DFT results

## substitutional Al on the Zr site in amorphous Ni50Zr50, mean across local environments, one per site
RPBE on r²SCAN geometries results
remark: the same calculation in r2SCAN missed its lab check; a learned potential made the glass; some hops differ from the host atom's; only 2 sites gave a value; sites were chosen for an easy hop of the host's atom
vacancy-assisted diffusion activation energy measured from the Zr self-diffusion value (difference of migration barriers, less the binding to the vacancy): 0.22 eV

## Ag on Zr's site in amorphous Cu50Zr50, mean over sites
PBEsol on r²SCAN geometries results
remark: the same calculation in r2SCAN missed its lab check; a learned potential made the glass; only 1 site gave a value; sites were chosen for an easy hop of the host's atom
vacancy-assisted diffusion activation energy measured from the Zr self-diffusion value (difference of migration barriers, less the binding to the vacancy): 0.56 eV

## Cu on Zr's site in amorphous Ru50Zr50, mean over sites
PBEsol on r²SCAN geometries results
remark: the same calculation in r2SCAN missed its lab check; a learned potential made the glass; only 1 site gave a value; sites were chosen for an easy hop of the host's atom
vacancy-assisted diffusion activation energy measured from the Zr self-diffusion value (difference of migration barriers, less the binding to the vacancy): 0.20 eV

## substitutional Sb on the Zr site in amorphous Zr61Ni39, mean across local environments, one per site
PBEsol on r²SCAN geometries results
remark: the same calculation in r2SCAN missed its lab check; a learned potential made the glass; only 1 site gave a value; sites were chosen for an easy hop of the host's atom
vacancy-assisted diffusion activation energy measured from the Zr self-diffusion value (difference of migration barriers, less the binding to the vacancy): 0.21 eV

## substitutional Rh on the Zr site in amorphous Ni50Zr50, mean across local environments, one per site
r2SCAN results
remark: this method missed its lab check; a learned potential made the glass; only 1 site gave a value; sites were chosen for an easy hop of the host's atom
vacancy-assisted diffusion activation energy measured from the Zr self-diffusion value (difference of migration barriers, less the binding to the vacancy): 0.78 eV

## Mo on Zr's site in amorphous Ni50Zr50, mean over sites
PBEsol on r²SCAN geometries results
remark: the same calculation in r2SCAN missed its lab check; a learned potential made the glass; only 1 site gave a value; sites were chosen for an easy hop of the host's atom
vacancy-assisted diffusion activation energy measured from the Zr self-diffusion value (difference of migration barriers, less the binding to the vacancy): 0.87 eV